Compound & System & Method & Remark & Result \\
\hline
GeH$_{2}$(SiH$_{3}$)–SiH$_{3}$ + H2O (aqueous Ge–Si cleavage, SiGe cluster model) & alt. to lowest path found, direct mechanism with no adduct intermediate, pure H₂O, 6 additional explicit H₂O & PBE0-D3(BJ)/SMD//B3LYP-D4 & this method missed its lab check; rough, as a constrained structure stands in for a saddle; ωB97M-V's barriers for Ge and SiGe are far above those from measured etch rates & Gibbs energy barrier at 25 °C (largest rise from the reactants or any minimum reached first) 189.2 kJ/mol \\
the aqueous cleavage of the Si-N bond of Si(NH2)(OH)2-NHSiH3 (a cluster model of silicon nitride) by HF with H3PO4 & 3 further explicit waters, etchant at 1 mol/L, its parts already together, an alternative to the lowest path found, associative path & ωB97M-V/C-PCM//B3LYP-D4 & this method missed its lab check; rough, as a constrained structure stands in for a saddle; ωB97M-V's Si-N barriers are far below those from measured etch rates & Gibbs energy barrier at 25 °C (largest rise from the reactants or any minimum reached first) 33.7 kJ/mol \\
Ge–O bond cleavage in Ge(OGeH$_{3}$)$_{2}$(OH)-OGeH$_{3}$ (a cluster model of GeO$_{2}$) by HF in aqueous solution & with 3 extra explicit water molecules and 1 M etchant, via an associative route & ωB97M-V/C-PCM//B3LYP-D4 & this method missed its lab check & Gibbs energy barrier at 25 °C (largest rise from the reactants or any minimum reached first) 39.8 kJ/mol; log10 of the Eyring rate per bond in s⁻¹ (25 °C, 1 mol/L of etchant) 5.8 \\
NH$_{4}$⁺-assisted Si–N cleavage by aqueous HF$_{2}$⁻ in the Si(CH$_{3}$)(NH$_{2}$)$_{2}$-NHSiH$_{3}$ model of SiCN & extra explicit H2O: 3, etchant: 1 mol/L, preassociated, mechanism: associative, path: alternative to lowest found & PBE0-D3(BJ)/SMD//B3LYP-D4 & this method missed its lab check; ωB97M-V's Si-N barriers are far below those from measured etch rates & Gibbs energy barrier at 25 °C (largest rise from the reactants or any minimum reached first) 44.1 kJ/mol \\
hydrolysis of the Si–N bond in the silicon nitride cluster model Si(OH)3-NHSi(OH)3 by water in aqueous solution & 3 further explicit waters, in pure water, a second alternative to the lowest path found, associative path & ωB97M-V/SMD//B3LYP-D4 & this method missed its lab check; ωB97M-V's Si-N barriers are far below those from measured etch rates & Gibbs energy barrier at 25 °C (largest rise from the reactants or any minimum reached first) 77.2 kJ/mol \\
W–O bond cleavage in WO$_{2}$(OH)-OWO$_{2}$OH (a cluster model of WO$_{3}$) by H$_{3}$PO$_{4}$ in aqueous solution & 1 further explicit water, [etchant] = 1 M, path with the metal binding the incoming group first & r2SCAN-D4/SMD//B3LYP-D4 & this method missed its lab check; the metal has fewer neighbors than in many solids, so may react far more easily than its film; the metal may hold too few waters; ωB97M-V's barriers on metals are below measured ones; forms with a further bridge, which can be much lower, were left out & Gibbs energy barrier at 25 °C (largest rise from the reactants or any minimum reached first) 35.5 kJ/mol; log10 of the Eyring rate per bond in s⁻¹ (25 °C, 1 mol/L of etchant) 6.6 \\
Si-H bond cleavage of cluster Si(GeH$_{3}$)$_{3}$-H (SiGe model) by OH⁻(aq) with N(CH$_{3}$)$_{4}$⁺(aq) & associative mechanism, 3 additional explicit waters, preformed etchant complex at 1 mol/L & LC-ωPBE-D3(BJ)/SMD//B3LYP-D4 & this method missed its lab check & Gibbs energy barrier at 25 °C (largest rise from the reactants or any minimum reached first) 81.0 kJ/mol; log10 of the Eyring rate per bond in s⁻¹ (25 °C, 1 mol/L of preassociated etchant) -1.4 \\
the aqueous oxidation of the Ge-H bond of Ge(SiH3)3-H (a cluster model of SiGe) by H2O2 with F⁻ & 3 further explicit waters, etchant at 1 mol/L, its parts already together, one-step oxidation & ωB97M-V/C-PCM//B3LYP-D4 & this method missed its lab check; B3LYP-D4 and ωB97M-V disagree, so the saddle may be misplaced; probably too high, as this functional overestimates saddles with a long O-O bond; ωB97M-V's barriers for Ge and SiGe are far above those from measured etch rates & Gibbs energy barrier at 25 °C (largest rise from the reactants or any minimum reached first) 163.2 kJ/mol; log10 of the Eyring rate per bond in s⁻¹ (25 °C, 1 mol/L of preassociated etchant) -15.8 \\